{"formula": "CdBaSbI", "sg": "R-3m", "xc": "r²SCAN+rVV10 shifted to the HSE06 gap", "refractive index at long wavelengths": 2.81, "electronic permittivity": 7.87, "refractive index at 589 nm": 3.22, "birefringence at long wavelengths": 0.251, "birefringence at 589 nm": 0.277, "onset of direct absorption at 1 per μm [eV]": 1.32}
{"formula": "Ca2Au4Zn5 intermetallic", "sg": "Fmmm", "xc": "r2SCAN", "mean Bader basin volume (Ca) [Å³]": 14.3, "mean Bader basin volume (Au) [Å³]": 25.1, "mean Bader basin volume (Zn) [Å³]": 16.6}
{"formula": "Ba3SnCl8 (barium tin chloride)", "sg": "I4/mmm", "xc": "r²SCAN+rVV10 shifted to the HSE06 gap", "onset of direct absorption at 1 per μm [eV]": 5.04, "calculated onset above band gap [eV]": 0.28, "onset of direct absorption at 10 per μm [eV]": 5.05, "direct absorption at 589 nm [per μm]": 0.00, "efficiency of an ideal solar cell 0.5 μm thick by direct absorption [%]": 0.0}
{"formula": "ScMgRhPd intermetallic", "sg": "F-43m", "xc": "r2SCAN", "mean Bader charge (Sc) [e]": 1.60, "mean Bader charge (Mg) [e]": 1.57, "mean Bader charge (Rh) [e]": -1.68, "mean Bader charge (Pd) [e]": -1.48}
{"formula": "C20H20I3N4O2Re", "sg": "P-1", "xc": "r²SCAN+rVV10", "field gradient Vzz (Re) [×10²¹ V/m²]": -64.6, "field gradient's asymmetry (Re)": 0.06, "quadrupole coupling size (Re) [MHz]": 3030, "highest NQR line (Re) [MHz]": 908, "field gradient Vzz (O) [×10²¹ V/m²]": -8.11, "field gradient's asymmetry (O)": 0.01}
{"formula": "Sc2Ni21B6 (scandium nickel boride)", "sg": "Fm-3m", "xc": "r2SCAN", "colour CIELAB (L*)": 78, "colour CIELAB (a*)": 1, "colour CIELAB (b*)": 4, "colour CIELAB (C*)": 4}
{"formula": "Rb4Sr3UO8", "sg": "R-3m", "xc": "r2SCAN", "electron density of states mass [m_e]": 29, "effective density of conduction states at 300 K [per cm³]": 4e+21, "distance to the next conduction band [eV]": 0.72, "hole mass [m_e]": 2.1, "hole density of states mass [m_e]": 3.5, "effective density of valence states at 300 K [per cm³]": 1.7e+20}
{"formula": "Cd2ZnTe2Se", "sg": "Cmc21", "xc": "r²SCAN+rVV10", "hole mass (along a) [m_e]": 0.39, "hole mass (along b) [m_e]": 0.90, "hole mass (along c) [m_e]": 1.3}
{"formula": "IrCu2Zn intermetallic", "sg": "I-4m2", "xc": "r2SCAN", "reflectance (450 nm) [%]": 56, "reflectance (550 nm) [%]": 56, "reflectance (633 nm) [%]": 61, "reflectance (650 nm) [%]": 60}
{"formula": "MgNiPdO4 (magnesium nickel palladium oxide)", "sg": "Imma", "xc": "r²SCAN+U", "bulk over shear modulus": 2.88, "longitudinal sound speed [km/s]": 6.63, "transverse sound speed [km/s]": 3.23, "mean sound speed [km/s]": 3.63, "Debye temperature [K]": 487, "minimum lattice thermal conductivity [W/(m K)]": 1.5}
{"formula": "Co2CaGeP", "sg": "I4mm", "xc": "r2SCAN", "electrons per atom (filled shells, Co 3d)": 8.0, "band centre from the Fermi level (filled shells, Co 3d) [eV]": -2.09, "electrons per atom (filled shells, Ge 4s)": 1.5, "band centre from the Fermi level (filled shells, Ge 4s) [eV]": -9.25, "electrons per atom (filled shells, Ge 4p)": 3.3, "band centre from the Fermi level (filled shells, Ge 4p) [eV]": -3.59}
{"formula": "Co2RhTa4Se12 (cobalt rhodium tantalum selenide)", "sg": "C2/m", "xc": "r²SCAN+rVV10", "states at the Fermi level per eV per atom of its element (Co 3d)": 0.15, "states at the Fermi level per eV per atom of its element (Rh 4d)": 0.63, "states at the Fermi level per eV per atom of its element (Ta 5d)": 0.19, "states at the Fermi level per eV per atom of its element (Se 4p)": 0.079}